[DFT (PBEsol)] Sc3C (space group R-3m): intrinsic resistivity at 300 K = 77 uOhm cm
[HSE06 hybrid DFT] lithium indium ditelluride (LiInTe2) (space group P-3m1), pressurized to 6 GPa: unit-cell parameter a = 4.088 angstrom, c lattice constant = 6.546 angstrom, crystal density = 6.606 g cm⁻³, mean distance to the closest neighbouring atom = 2.853 angstrom, minimum first-shell coordination distance d_min of In = 2.912 angstrom, d_max from In to its first coordination shell = 2.912 angstrom [expt.: LiInTe2 (tetragonal, I-42d) at ambient pressure: density = 4.87 g/cm³]
[PET-MAD-S 1.6 (machine-learned potential)] Ga2InN2As (space group P3m1): bulk modulus K = 112 GPa
[DFT (PBEsol)] Nb4CuSn (space group I422): formation energy per atom = 0.0 eV atom⁻¹